Simulation summary

Sc6In2CN in Fm-3m, #225, lead-for-indium substitution, site fraction 1/8 by DFT (PBE) => a-axis lattice constant 9.023 angstrom, doped-site bond distance d_avg, averaged over the 12 nearest neighbours 3.211 angstrom, relative variation of the volume per atom 0.084 %
Al2B3N5 in Cm, #8, silicon-for-boron substitution (site 2 of 3), 11.1% Si substitution by DFT (PBEsol) => a-axis lattice constant 9.138 angstrom, b lattice parameter 2.783 angstrom, c lattice constant 6.936 angstrom, doped-site bond distance d_avg, averaged over the 4 nearest neighbours 1.761 angstrom, relative variation of the volume per atom 3.015 %
In2AlAs2Sb in P3m1, #156, silicon-for-aluminum substitution, site fraction 1/4 by r2SCAN meta-GGA => a-axis lattice constant 4.342 angstrom, c lattice constant 10.59 angstrom, doped-site bond distance d_avg, averaged over the 4 nearest neighbours 2.585 angstrom, relative variation of the volume per atom 0.247 %
ordered In0.5Al0.5N in P3m1, #156 by DFT (PBE) => a-axis lattice constant 3.335 angstrom, c lattice constant 5.495 angstrom
zincblende indium(III) antimonide by DFT (PBE) => a-axis lattice constant 6.610 angstrom, mass density 5.440 g/cm^3, average nearest-neighbor distance ⟨d_NN⟩ 2.862 angstrom, average distance from Sb to its 4 nearest neighbors 2.862 angstrom; vs experimental value: a = 6.479 Å (zincblende), density 5780 kg/m³ (zincblende, 298 K)
LaNi2SnSi in I4mm, #107, gallium-for-silicon substitution, site fraction 1/5 by DFT (PBE) => a-axis lattice constant 4.315 angstrom, c lattice constant 10.18 angstrom, doped-site bond distance d_avg, averaged over the 4 nearest neighbours 2.563 angstrom, relative variation of the volume per atom 1.088 %
Fe2Ni in I4/mmm, #139, platinum-for-iron substitution, (001)-oriented, in-plane biaxial strain of -2%, 1 of 18 sites doped by DFT (PBE) => a-axis lattice constant 2.439 angstrom, c lattice constant 11.41 angstrom, doped-site bond distance d_avg, averaged over the 12 nearest neighbours 2.566 angstrom, relative variation of the volume per atom 0.965 %
Lu4S5O in C2, #5 by r2SCAN meta-GGA => a-axis lattice constant 11.42 angstrom, b lattice parameter 6.461 angstrom, c lattice constant 6.793 angstrom, mass density 6.721 g/cm^3, average nearest-neighbor distance ⟨d_NN⟩ 2.456 angstrom, β (conventional cell) 120.3 deg
rocksalt strontium sulphide, phosphorus-for-sulfur substitution, site fraction 1/27 by r2SCAN meta-GGA => a-axis lattice constant 6.051 angstrom, doped-site bond distance d_avg, averaged over the 6 nearest neighbours 3.066 angstrom, relative variation of the volume per atom 0.381 %
monoclinic BVO in C2/c, #15, lead-for-bismuth substitution, site fraction 1/4 by r2SCAN meta-GGA => a-axis lattice constant 7.253 angstrom, b lattice parameter 11.62 angstrom, c lattice constant 5.130 angstrom, doped-site bond distance d_avg, averaged over the 8 nearest neighbours 2.477 angstrom, relative variation of the volume per atom -0.011 %
Sb4Se3Te3 in P-1 by PBE+D3(BJ) => a-axis lattice constant 4.144 angstrom, b lattice parameter 7.133 angstrom, c lattice constant 10.15 angstrom
ordered W0.5Mo0.5Al5 in P312, #149, indium-for-aluminum substitution (site 3 of 5), site fraction 1/30 by DFT (PBE) => a-axis lattice constant 4.942 angstrom, c lattice constant 8.901 angstrom, doped-site bond distance d_avg, averaged over the 12 nearest neighbours 2.860 angstrom, relative variation of the volume per atom 1.405 %
ordered W0.75Mo0.25SeTe in P3m1, #156, bromine-for-selenium substitution (site 3 of 4), site fraction 1/12 by PBE+D3(BJ) => a-axis lattice constant 3.391 angstrom, c lattice constant 26.53 angstrom, doped-site bond distance d_avg, averaged over the 3 nearest neighbours 2.662 angstrom, relative variation of the volume per atom 0.287 %
WSSe in P-6m2, #187, chlorine-for-sulfur substitution, site fraction 1/8 by PBE+D3(BJ) => a-axis lattice constant 3.215 angstrom, c lattice constant 12.46 angstrom, doped-site bond distance d_avg, averaged over the 3 nearest neighbours 2.534 angstrom, relative variation of the volume per atom 0.280 %
TiGeN2O in Cm, C substituting for N (4-fold site), 8.33% C by DFT (PBEsol) => a-axis lattice constant 5.446 angstrom, b lattice parameter 9.951 angstrom, c lattice constant 5.386 angstrom, doped-site bond distance d_avg, averaged over the 4 nearest neighbours 2.051 angstrom, relative variation of the volume per atom 1.789 %
Al6As5P in P31m by DFT (PBE) => a-axis lattice constant 6.954 angstrom, c lattice constant 6.597 angstrom, mass density 3.410 g/cm^3, average nearest-neighbor distance ⟨d_NN⟩ 2.441 angstrom, shortest interatomic contact 2.397 angstrom